Formula & Symmetry & Case & experimental value & Method & Remark & Result \\
\hline
CsBH4 & P42/nmc & - & - & HSE06 hybrid DFT & - & theoretical band gap 6.9 eV \\
CoBe₃Zn₂ & R3̄m, rhombohedral & - & - & DFT (PBEsol) & - & resistivity at 300 K of a square wire 8 nm wide 18.5 μΩ cm \\
TlI & P63/mmc & - & - & r²SCAN+rVV10 & - & net magnetic moment 0.0 μB per atom \\
Tl₃VO₄ & P6₃, hexagonal & - & - & r2SCAN meta-GGA & - & volume 22 Å³ per atom \\
Ti5Re2Zn & P4/mmm & - & - & r2SCAN meta-GGA & - & formation energy -0.3 eV per atom \\
Li₂TcCl₆ & P3̄1m, trigonal & - & - & r²SCANh & - & theoretical band gap 2.6 eV \\
half-Heusler LiMgP & F4̄3m, cubic & - & - & TASK & - & theoretical excess of the least direct gap over the band gap in TASK 1.29 eV \\
Ca2AlVO6 & C2/m & - & - & r2SCAN meta-GGA & - & electronic permittivity 5.66; lowest optical vibration at Γ 65 cm⁻¹; highest vibration at Γ, with the longitudinal shift 840 cm⁻¹; mean frequency of the polar vibrations 216 cm⁻¹ \\
Y₂₀Al₁₉B₁₈ & P321, trigonal & - & - & r2SCAN meta-GGA & - & volume 17 Å³ per atom \\
W₂Sb₃O₉(BO₃) & P1, triclinic & - & - & an independent-particle absorption spectrum (r²SCAN, shifted to HSE06's gap) & - & birefringence at 589 nm 0.093; refractive index at 589 nm 2.16; theoretical height of the onset of absorption above the band gap 0.43 eV \\
CsScO₂ & P6₃/mmc, hexagonal & - & - & r2SCAN meta-GGA & - & shear modulus 54 GPa; Young's modulus 139 GPa \\
Na₃TaO₄ & C2/m, monoclinic & - & - & r2SCAN meta-GGA & - & density 5.38 g/cm³; energy above competing phases -100 meV/atom; cohesive energy 5.34 eV/atom \\
La₂AlRhO₆ & R3̄, rhombohedral & temperature: 300 & - & r2SCAN meta-GGA & - & lattice thermal conductivity in its best direction at 300 K by the Boltzmann equation in r2SCAN 3.19 W/(m K); lattice thermal conductivity in its worst direction at 300 K by the Boltzmann equation in r2SCAN 2.66 W/(m K); ratio of the best direction's lattice thermal conductivity to the worst's at 300 K by the Boltzmann equation in r2SCAN 1.20; mean lattice thermal conductivity with one isotope of each element at 300 K by the Boltzmann equation in r2SCAN 2.84 W/(m K); mean width of the phonons, as a share of their frequency, in r2SCAN at 300 K 3.2 %; free path beyond which half of the heat is carried at 300 K by the Boltzmann equation in r2SCAN 3.8 nm \\
Zr3GeO7 & R3m & - & - & r2SCAN meta-GGA & - & net magnetic moment 0.0 μB per atom \\
α-GaPO4 & P3121 & - & density 3570 kg/m³ & r2SCAN meta-GGA & - & density 3.55 g/cm³; energy above competing phases -60 meV/atom; cohesive energy 5.24 eV/atom \\
CuNbO3 & R3c & - & - & r²SCAN+rVV10 & - & density 6.18 g/cm³; energy above competing phases 73 meV/atom; cohesive energy 6.03 eV/atom \\
NaCa2MgPd2Cd4 & P4/mbm & - & - & r2SCAN meta-GGA & - & density 5.83 g/cm³; energy above competing phases 31 meV/atom; cohesive energy 2.38 eV/atom; states at Fermi level 0.43 per eV per atom \\
NbO₂I & Pnma, orthorhombic & - & - & r²SCAN+rVV10 & - & formation energy -2.2 eV per atom \\
Li₂Tm₃PS₄ & R3m, rhombohedral & temperature: 300 & - & r2SCAN meta-GGA & - & lattice thermal conductivity in its best direction at 300 K by the Boltzmann equation in r2SCAN 8.26 W/(m K); mean lattice thermal conductivity with one isotope of each element at 300 K by the Boltzmann equation in r2SCAN 6.22 W/(m K); share of the heat-carrying phonons' scattering that is by four-phonon collisions at 300 K by the Boltzmann equation in r2SCAN 8 %; free path beyond which half of the heat is carried at 300 K by the Boltzmann equation in r2SCAN 48.6 nm \\
Li2ScCd & Fm-3m & - & - & r2SCAN meta-GGA & - & density 3.89 g/cm³; energy above competing phases 109 meV/atom; cohesive energy 2.13 eV/atom; states at Fermi level 0.92 per eV per atom \\
LiLaO₂ & R3̄m, rhombohedral & - & - & r²SCAN+U & - & volume 18 Å³ per atom \\
Ta5Se2 & I4/mmm & - & - & vdW-DF3-opt2 & - & volume 19 Å³ per atom \\
Mg₇Mo₅Rh₈ & P4/mmm, tetragonal & - & - & r²SCAN, for the best-conducting or the mean polarisation & above a zero of ε1 at 9.11 eV that is too damped to count & energy of the lowest plasmon for the best-conducting or the mean polarisation 15.45 eV \\
D022 NbAl₃ & - & - & NbAl3 (DO22, I4/mmm): density 4.5 g/cm³ (approximate) & r2SCAN meta-GGA & - & density 4.58 g/cm³; energy above competing phases -79 meV/atom; cohesive energy 4.78 eV/atom; states at Fermi level 0.13 per eV per atom \\
MoTcP2 & P-6m2 & - & - & r2SCAN meta-GGA & - & net magnetic moment 0.0 μB per atom \\
NaAsTe2 & C2/c & - & - & an independent-particle absorption spectrum (r²SCAN, shifted to HSE06's gap) & by direct transitions alone, 0.16 eV above the indirect gap & photon energy at which absorption reaches 1 per μm 1.32 eV \\
SnBrF & P4/nmm, tetragonal & - & - & r²SCAN with independent particles and HSE06's gap, at long wavelengths & - & long-wave birefringence by independent particles 0.292; long-wave refractive index by independent particles 2.29 \\
Ag2HgI4 & I-4 & - & - & r²SCAN, averaged at 300 K & - & mean hole mass 1.01 mₑ \\
YSnP₂ & P4/mmm, tetragonal & - & - & r2SCAN meta-GGA & - & net magnetic moment 0.0 μB per atom \\
pekovite (SrSi₂B₂O₈) & - & - & - & r²SCAN+rVV10 & - & static dielectric constant 7 \\
rock-salt BaO & Fm-3m & - & BaO (phase not stated): electron mass 0.86 m_e (500 to 700 K, polaron, Hall mobility) & r2SCAN meta-GGA & - & mean electron effective mass 0.51 electron masses \\
Au3NbTe4 & P-43m & temperature: 300, carriers: electrons, doping: 19 & - & r2SCAN meta-GGA & - & electronic permittivity, as AMSET was given it 9.7; static permittivity, as AMSET was given it 10.6; polar phonon's effective energy 10 meV; longitudinal modulus, as AMSET was given it 54 GPa \\